Crystal	Symmetry	Theory	Result
(110) BaCu₃Al₂ surface	#63	DFT (r2SCAN)	surface formation energy 0.87 J/m^2
ZnCoAl₄O₈	#216	r2SCAN+U	largest atomic magnetic moment 2.49 μ_B; magnetization 0.00 T; energy by which FM order is favored over the best competing order -3 meV per magnetic atom
Co₃Pd₅	#123	r2SCAN+rVV10	computed electronic band gap 0.00 eV
Ni27GaSi26	Pm-3m	DFT (r2SCAN)	mean atomic volume 11.0 Å³/atom
Ca2Ni3Rh	R-3m	r2SCAN+rVV10	largest atomic magnetic moment 0.13 μ_B; magnetization 0.04 T; abs(P(EF)) 17 %
Nb3Al2C	P4132	DFT (r2SCAN)	mass density 6.41 g/cm^3; decomposition energy (negative if stable) -24 meV/atom; E_coh 6.24 eV atom⁻¹; N(EF) 0.29 per eV per atom
CsDy2Ag3Te5	Cmcm	r2SCAN+rVV10	bulk modulus B 39 GPa
PaMnSi2	Pnma	DFT (r2SCAN)	magnetic moment 0.00 Bohr magnetons per atom